transition-state theory with Eckart tunneling on PW6B95-D3(BJ)//ωB97X-D3(BJ) run on gas-phase abstraction by NH2 from Al(CH3CH(CH3)O)(CH3)2, giving Al(CH3CH(CH2)O)(CH3)2 + NH3 (remark: overstated, as the saddle lies below the reactants) finished: log10 of the rate constant in cm³ molecule⁻¹ s⁻¹ (100 °C, high-pressure limit) = -9.2, log10 of the rate constant in cm³ molecule⁻¹ s⁻¹ (200 °C, high-pressure limit) = -9.3, log10 of the rate constant in cm³ molecule⁻¹ s⁻¹ (300 °C, high-pressure limit) = -9.7, log10 of the rate constant in cm³ molecule⁻¹ s⁻¹ (400 °C, high-pressure limit) = -10.3
transition-state theory with Eckart tunneling on PW6B95-D3(BJ)//ωB97X-D3(BJ) run on homogeneous gas reaction in which ZrF4 and SiCl4 swap ligands to yield ZrClF3 and SiCl3F (remark: not checked against measurements; part of the path wasn't followed, so the barrier may be higher) finished: log10 of the rate constant in cm³ molecule⁻¹ s⁻¹ (100 °C, high-pressure limit) = -20.5, log10 of the rate constant in cm³ molecule⁻¹ s⁻¹ (200 °C, high-pressure limit) = -19.3, log10 of the rate constant in cm³ molecule⁻¹ s⁻¹ (300 °C, high-pressure limit) = -18.4, log10 of the rate constant in cm³ molecule⁻¹ s⁻¹ (400 °C, high-pressure limit) = -17.8
transition-state theory with Eckart tunneling on PBE0-D3(BJ)//ωB97X-D3(BJ) run on the gas-phase reaction Mo(N(CH3)2)4 + cyclo[NHSiH2NHSiH2] → Mo(cyclo[NSiH2NHSiH2])(N(CH3)2)3 + HN(CH3)2, second reactant: a molecular model of a silazane ring of two Si; surface modeled: silicon nitride (remark: not checked against measurements; a structure keeps a stray imaginary mode) finished: log10 of the rate constant in cm³ molecule⁻¹ s⁻¹ (100 °C, high-pressure limit) = -21.7, log10 of the rate constant in cm³ molecule⁻¹ s⁻¹ (200 °C, high-pressure limit) = -20.5, log10 of the rate constant in cm³ molecule⁻¹ s⁻¹ (300 °C, high-pressure limit) = -19.6, log10 of the rate constant in cm³ molecule⁻¹ s⁻¹ (400 °C, high-pressure limit) = -18.9
transition-state theory with Eckart tunneling on r2SCAN-D4//ωB97X-D3(BJ) run on the gas-phase insertion WOF4 + SiF2 → WO(SiF3)F3 (remark: the same calculation in ωB97M-V missed its lab check on rates; overstated, as the saddle lies below the reactants; may be far slower at low pressure) finished: log10 of the rate constant in cm³ molecule⁻¹ s⁻¹ (100 °C, high-pressure limit) = -12.2, log10 of the rate constant in cm³ molecule⁻¹ s⁻¹ (200 °C, high-pressure limit) = -12.6, log10 of the rate constant in cm³ molecule⁻¹ s⁻¹ (300 °C, high-pressure limit) = -12.9, log10 of the rate constant in cm³ molecule⁻¹ s⁻¹ (400 °C, high-pressure limit) = -13.0
transition-state theory with Eckart tunneling on PBE0-D3(BJ)//ωB97X-D3(BJ) run on the gas-phase abstraction Rh(MeCp)(chd) + O → Rh(cyclo[CH2CHCHCHCHCH])(MeCp) + OH, chd: 1,3-cyclohexadiene (remark: not checked against measurements; in ωB97M-V at 300 °C it's limited by collisions, so only an upper bound; overstated, as the saddle lies below the reactants; the pair may be trapped as a complex) finished: log10 of the rate constant in cm³ molecule⁻¹ s⁻¹ (100 °C, high-pressure limit) = -9.2, log10 of the rate constant in cm³ molecule⁻¹ s⁻¹ (200 °C, high-pressure limit) = -9.2, log10 of the rate constant in cm³ molecule⁻¹ s⁻¹ (300 °C, high-pressure limit) = -9.2, log10 of the rate constant in cm³ molecule⁻¹ s⁻¹ (400 °C, high-pressure limit) = -9.1
transition-state theory with Eckart tunneling on PBE0-D3(BJ)//ωB97X-D3(BJ) run on gas-phase oxidative addition TaHCp2 + N2H4 → TaH(NH2)2Cp2 (remark: the same calculation in ωB97M-V missed its lab check on rates; needs a change of spin, so may be far slower; may be far slower at low pressure; a path in another spin may be far faster; strong spin-orbit coupling is left out) finished: log10 of the rate constant in cm³ molecule⁻¹ s⁻¹ (100 °C, triplet path, high-pressure limit) = -31.1, log10 of the rate constant in cm³ molecule⁻¹ s⁻¹ (200 °C, triplet path, high-pressure limit) = -28.7, log10 of the rate constant in cm³ molecule⁻¹ s⁻¹ (300 °C, triplet path, high-pressure limit) = -26.5, log10 of the rate constant in cm³ molecule⁻¹ s⁻¹ (400 °C, triplet path, high-pressure limit) = -24.7
transition-state theory with Eckart tunneling on ωB97M-V//ωB97X-D3(BJ) run on the gas-phase oxidative addition MoBr4 + CH3OH → MoH(CH3O)Br4 (remark: this method missed its lab check on rates; spin-contaminated; needs a change of spin, so may be far slower; may be far slower at low pressure) finished: log10 of the rate constant in cm³ molecule⁻¹ s⁻¹ (100 °C, singlet path, high-pressure limit) = -44.1, log10 of the rate constant in cm³ molecule⁻¹ s⁻¹ (200 °C, singlet path, high-pressure limit) = -37.7, log10 of the rate constant in cm³ molecule⁻¹ s⁻¹ (300 °C, singlet path, high-pressure limit) = -33.5, log10 of the rate constant in cm³ molecule⁻¹ s⁻¹ (400 °C, singlet path, high-pressure limit) = -30.5
transition-state theory with Eckart tunneling on r2SCAN-D4//ωB97X-D3(BJ) run on vapor-phase abstraction reaction of (ethylcyclopentadienyl)dicarbonylrhodium with OH to Rh(cyclo[C(CHCH3)CHCHCHCH])(CO)2 + H2O (remark: not checked against measurements; overstated, as the saddle lies below the reactants) finished: log10 of the rate constant in cm³ molecule⁻¹ s⁻¹ (100 °C, high-pressure limit) = -9.3, log10 of the rate constant in cm³ molecule⁻¹ s⁻¹ (200 °C, high-pressure limit) = -9.2, log10 of the rate constant in cm³ molecule⁻¹ s⁻¹ (300 °C, high-pressure limit) = -9.2, log10 of the rate constant in cm³ molecule⁻¹ s⁻¹ (400 °C, high-pressure limit) = -9.3
transition-state theory with Eckart tunneling on ωB97M-V//ωB97X-D3(BJ) run on the gas-phase protolysis RhCp(CO)2 + CH3C(O)OH → Rh(CH3C(O)O)(CO)2 + CpH (remark: this method missed its lab check on rates; part of the path wasn't followed, so the barrier may be higher) finished: log10 of the rate constant in cm³ molecule⁻¹ s⁻¹ (100 °C, high-pressure limit) = -28.3, log10 of the rate constant in cm³ molecule⁻¹ s⁻¹ (200 °C, high-pressure limit) = -25.7, log10 of the rate constant in cm³ molecule⁻¹ s⁻¹ (300 °C, high-pressure limit) = -23.9, log10 of the rate constant in cm³ molecule⁻¹ s⁻¹ (400 °C, high-pressure limit) = -22.6
transition-state theory with Eckart tunneling on PBE0-D3(BJ)//ωB97X-D3(BJ) run on the gas-phase oxidative addition IrCl3 + H2O → IrH(OH)Cl3 (remark: the same calculation in ωB97M-V missed its lab check on rates; may be far slower at low pressure; the pair may be trapped as a complex; strong spin-orbit coupling is left out) finished: log10 of the rate constant in cm³ molecule⁻¹ s⁻¹ (100 °C, high-pressure limit) = -20.3, log10 of the rate constant in cm³ molecule⁻¹ s⁻¹ (200 °C, high-pressure limit) = -18.9, log10 of the rate constant in cm³ molecule⁻¹ s⁻¹ (300 °C, high-pressure limit) = -17.9, log10 of the rate constant in cm³ molecule⁻¹ s⁻¹ (400 °C, high-pressure limit) = -17.2
transition-state theory with Eckart tunneling on ωB97M-V//ωB97X-D3(BJ) run on gas-phase ligand exchange Cu(hfac)(cod) + BH3 → CuH(cod) + BH2OC(CF3)(CHC(CF3)(O)), cod: 1,5-cyclooctadiene, hfac: hexafluoroacetylacetonate (remark: not checked against measurements) finished: log10 of the rate constant in cm³ molecule⁻¹ s⁻¹ (100 °C, high-pressure limit) = -23.9, log10 of the rate constant in cm³ molecule⁻¹ s⁻¹ (200 °C, high-pressure limit) = -21.7, log10 of the rate constant in cm³ molecule⁻¹ s⁻¹ (300 °C, high-pressure limit) = -20.2, log10 of the rate constant in cm³ molecule⁻¹ s⁻¹ (400 °C, high-pressure limit) = -19.2
transition-state theory with Eckart tunneling on PW6B95-D3(BJ)//ωB97X-D3(BJ) run on the gas-phase abstraction Cu(P(CH3)3)(acac) + CH3 → Cu(P(CH2)(CH3)2)(acac) + CH4, acac: acetylacetonate (remark: not checked against measurements) finished: log10 of the rate constant in cm³ molecule⁻¹ s⁻¹ (100 °C, high-pressure limit) = -17.9, log10 of the rate constant in cm³ molecule⁻¹ s⁻¹ (200 °C, high-pressure limit) = -17.1, log10 of the rate constant in cm³ molecule⁻¹ s⁻¹ (300 °C, high-pressure limit) = -16.6, log10 of the rate constant in cm³ molecule⁻¹ s⁻¹ (400 °C, high-pressure limit) = -16.1
transition-state theory with Eckart tunneling on r2SCAN-D4//ωB97X-D3(BJ) run on ligand swap between BCl3 and Si(CH3)3(N(CH3)2) in the gas phase, forming BCl2N(CH3)2 + SiCl(CH3)3 (remark: not checked against measurements; overstated, as the saddle lies below the reactants) finished: log10 of the rate constant in cm³ molecule⁻¹ s⁻¹ (100 °C, high-pressure limit) = -18.0, log10 of the rate constant in cm³ molecule⁻¹ s⁻¹ (200 °C, high-pressure limit) = -17.7, log10 of the rate constant in cm³ molecule⁻¹ s⁻¹ (300 °C, high-pressure limit) = -17.5, log10 of the rate constant in cm³ molecule⁻¹ s⁻¹ (400 °C, high-pressure limit) = -17.3
transition-state theory with Eckart tunneling on PBE0-D3(BJ)//ωB97X-D3(BJ) run on Al(N(CH3)2)3 + CH3SH → Al(N(CH3)2)2(CH3S) + HN(CH3)2 (gas phase) (remark: the same calculation in ωB97M-V missed its lab check on rates; overstated, as the saddle lies below the reactants) finished: log10 of the rate constant in cm³ molecule⁻¹ s⁻¹ (100 °C, high-pressure limit) = -10.3, log10 of the rate constant in cm³ molecule⁻¹ s⁻¹ (200 °C, high-pressure limit) = -11.1, log10 of the rate constant in cm³ molecule⁻¹ s⁻¹ (300 °C, high-pressure limit) = -11.7, log10 of the rate constant in cm³ molecule⁻¹ s⁻¹ (400 °C, high-pressure limit) = -12.0
transition-state theory with Eckart tunneling on PW6B95-D3(BJ)//ωB97X-D3(BJ) run on the gas-phase addition Mo((CH3)3CN)2Cl2 + HI → Mo((CH3)3CNH)((CH3)3CN)Cl2I (remark: not checked against measurements; may be far slower at low pressure) finished: log10 of the rate constant in cm³ molecule⁻¹ s⁻¹ (100 °C, high-pressure limit) = -14.8, log10 of the rate constant in cm³ molecule⁻¹ s⁻¹ (200 °C, high-pressure limit) = -14.6, log10 of the rate constant in cm³ molecule⁻¹ s⁻¹ (300 °C, high-pressure limit) = -14.4, log10 of the rate constant in cm³ molecule⁻¹ s⁻¹ (400 °C, high-pressure limit) = -14.3
transition-state theory with Eckart tunneling on ωB97M-V//ωB97X-D3(BJ) run on gas-phase formation of Ti(CH3O)3F and HF from Ti(CH3O)2F2 and CH3OH by protonolysis (remark: this method missed its lab check on rates) finished: log10 of the rate constant in cm³ molecule⁻¹ s⁻¹ (100 °C, high-pressure limit) = -18.2, log10 of the rate constant in cm³ molecule⁻¹ s⁻¹ (200 °C, high-pressure limit) = -17.5, log10 of the rate constant in cm³ molecule⁻¹ s⁻¹ (300 °C, high-pressure limit) = -17.0, log10 of the rate constant in cm³ molecule⁻¹ s⁻¹ (400 °C, high-pressure limit) = -16.6
transition-state theory with Eckart tunneling on PBE0-D3(BJ)//ωB97X-D3(BJ) run on vapor-phase conversion of MoI4 into MoH2I4 via H2 oxidative addition (remark: the same calculation in ωB97M-V missed its lab check on rates; in ωB97M-V at 300 °C it's limited by the product's own Gibbs energy, so only an upper bound; needs a change of spin, so may be far slower; may be far slower at low pressure; a path in another spin may be far faster; the path was sought to a higher form of the product, so it may be slower) finished: log10 of the rate constant in cm³ molecule⁻¹ s⁻¹ (100 °C, singlet path, high-pressure limit) = -26.4, log10 of the rate constant in cm³ molecule⁻¹ s⁻¹ (200 °C, singlet path, high-pressure limit) = -23.3, log10 of the rate constant in cm³ molecule⁻¹ s⁻¹ (300 °C, singlet path, high-pressure limit) = -21.3, log10 of the rate constant in cm³ molecule⁻¹ s⁻¹ (400 °C, singlet path, high-pressure limit) = -19.8
transition-state theory with Eckart tunneling on PW6B95-D3(BJ)//ωB97X-D3(BJ) (ωB97X-V for some structures) run on gas-phase protolysis Ru(CH3)Cp(CO)2 + HCOOH → Ru(HCOO)(CH3)(CO)2 + CpH (remark: the same calculation in ωB97M-V missed its lab check on rates; part of the path wasn't followed, so the barrier may be higher) finished: log10 of the rate constant in cm³ molecule⁻¹ s⁻¹ (100 °C, high-pressure limit) = -35.7, log10 of the rate constant in cm³ molecule⁻¹ s⁻¹ (200 °C, high-pressure limit) = -31.3, log10 of the rate constant in cm³ molecule⁻¹ s⁻¹ (300 °C, high-pressure limit) = -28.4, log10 of the rate constant in cm³ molecule⁻¹ s⁻¹ (400 °C, high-pressure limit) = -26.3
transition-state theory with Eckart tunneling on r2SCAN-D4//ωB97X-D3(BJ) run on vapor-phase silylation Ru(CH2CHCH2)2(1,5-cod) + Si2H6 → Ru(CH2CHCH2)(SiH3)(1,5-cod) + SiH3CH2CHCH2, cod: 1,5-cyclooctadiene (remark: not checked against measurements; part of the path wasn't followed, so the barrier may be higher; a far lower saddle may exist; another path may be far faster) finished: log10 of the rate constant in cm³ molecule⁻¹ s⁻¹ (100 °C, high-pressure limit) = -31.7, log10 of the rate constant in cm³ molecule⁻¹ s⁻¹ (200 °C, high-pressure limit) = -27.9, log10 of the rate constant in cm³ molecule⁻¹ s⁻¹ (300 °C, high-pressure limit) = -25.5, log10 of the rate constant in cm³ molecule⁻¹ s⁻¹ (400 °C, high-pressure limit) = -23.8
transition-state theory with Eckart tunneling on PW6B95-D3(BJ)//ωB97X-D3(BJ) run on gas-phase abstraction ScCp2Cl + SiH3 → ScCp2 + SiH3Cl (remark: not checked against measurements; overstated, as the saddle lies below the reactants) finished: log10 of the rate constant in cm³ molecule⁻¹ s⁻¹ (100 °C, high-pressure limit) = -13.6, log10 of the rate constant in cm³ molecule⁻¹ s⁻¹ (200 °C, high-pressure limit) = -12.7, log10 of the rate constant in cm³ molecule⁻¹ s⁻¹ (300 °C, high-pressure limit) = -12.3, log10 of the rate constant in cm³ molecule⁻¹ s⁻¹ (400 °C, high-pressure limit) = -12.4
transition-state theory with Eckart tunneling on r2SCAN-D4//ωB97X-D3(BJ) (ωB97X-V for some structures) run on homogeneous gas-phase ligand metathesis MoF5 + SiH3N(CH3)2 → Mo(N(CH3)2)F4 + SiH3F (remark: not checked against measurements; overstated, as the saddle lies below the reactants) finished: log10 of the rate constant in cm³ molecule⁻¹ s⁻¹ (100 °C, high-pressure limit) = -9.5, log10 of the rate constant in cm³ molecule⁻¹ s⁻¹ (200 °C, high-pressure limit) = -10.0, log10 of the rate constant in cm³ molecule⁻¹ s⁻¹ (300 °C, high-pressure limit) = -11.0, log10 of the rate constant in cm³ molecule⁻¹ s⁻¹ (400 °C, high-pressure limit) = -11.7
transition-state theory with Eckart tunneling on ωB97M-V//ωB97X-D3(BJ) run on the gas-phase abstraction Rh(MeCp)(chd) + O → Rh(cyclo[C(CH2)CHCHCHCH])(chd) + OH, chd: 1,3-cyclohexadiene (remark: not checked against measurements; in ωB97M-V at 300 °C it's limited by collisions, so only an upper bound; a far lower saddle may exist; overstated, as the saddle lies below the reactants; the pair may be trapped as a complex) finished: log10 of the rate constant in cm³ molecule⁻¹ s⁻¹ (100 °C, high-pressure limit) = -9.2, log10 of the rate constant in cm³ molecule⁻¹ s⁻¹ (200 °C, high-pressure limit) = -9.2, log10 of the rate constant in cm³ molecule⁻¹ s⁻¹ (300 °C, high-pressure limit) = -9.2, log10 of the rate constant in cm³ molecule⁻¹ s⁻¹ (400 °C, high-pressure limit) = -9.1
transition-state theory with Eckart tunneling on ωB97M-V//ωB97X-D3(BJ) run on homogeneous gas reaction in which ReF6 and SiCl4 swap ligands to yield ReClF5 and SiCl3F (remark: not checked against measurements; strong spin-orbit coupling is left out) finished: log10 of the rate constant in cm³ molecule⁻¹ s⁻¹ (100 °C, high-pressure limit) = -32.2, log10 of the rate constant in cm³ molecule⁻¹ s⁻¹ (200 °C, high-pressure limit) = -28.6, log10 of the rate constant in cm³ molecule⁻¹ s⁻¹ (300 °C, high-pressure limit) = -26.2, log10 of the rate constant in cm³ molecule⁻¹ s⁻¹ (400 °C, high-pressure limit) = -24.5
transition-state theory with Eckart tunneling on ωB97M-V//ωB97X-D3(BJ) run on gas-phase protolysis MnCp2 + CH3SH → Mn(CH3S)Cp + CpH (remark: this method missed its lab check on rates; a ground state's spin is unsure) finished: log10 of the rate constant in cm³ molecule⁻¹ s⁻¹ (100 °C, high-pressure limit) = -18.6, log10 of the rate constant in cm³ molecule⁻¹ s⁻¹ (200 °C, high-pressure limit) = -17.7, log10 of the rate constant in cm³ molecule⁻¹ s⁻¹ (300 °C, high-pressure limit) = -17.1, log10 of the rate constant in cm³ molecule⁻¹ s⁻¹ (400 °C, high-pressure limit) = -16.6